{"formula": "non-crystalline InGaZnO4 formed by cooling at 3 kelvin per picosecond", "case": "In atom (bonded to 4 O and 1 H; to 5 O without the defect; 2.05 Å from the defect) at an O vacancy holding one H (charge +1; as H on metal; the missing O was bonded to 2 In and 1 Zn; nearest metals Zn at 1.8 Å, In at 2.1 Å, In at 2.1 Å, Ga at 3.3 Å and Zn at 3.5 Å)", "xc": "HSE06 on r2SCAN geometries", "remark": "such values missed their lab check, which had only other elements; a learned potential made the glass", "quadrupole coupling constant C_Q of ¹¹⁵In [MHz]": -180}